Simulation summary

Formula	Space group	Case	Method	Remark	⁷⁵As isotropic hyperfine coupling constant a_iso [MHz]	Axial component T of the As-75 hyperfine tensor (A∥ = a_iso + 2T) [MHz]
zinc-blende GaAs	F-43m	Mg on Ga's site next to a vacancy of As, charge +1, spin 1/2, about C3v symmetry, nucleus: As with 4 Ga at 2.43 to 2.49 Å, 2.43 Å from the atom with the most spin, mean of 3 alike	PBEsol on HSE06 geometries	this charge is never the stable one; not fully relaxed; the isotropic part lacks core polarization; in a test radical the isotropic part was over 25% off the all-electron value	-1.64	5.69